First-principles data

crystal & space group & system & functional & remark & result \\
\hline
trigonal KSbS$_2$ & P$\bar{3}$m1, no. 164 & - & BEEF-vdW & - & mean atomic volume 27.3 A^3/atom \\
trigonal InSnSb & P3m1, no. 156 & -0.75% uniaxial strain along [0001] & rev-vdW-DF2 & doubtful & average Fermi velocity 8.041 10⁵ m/s \\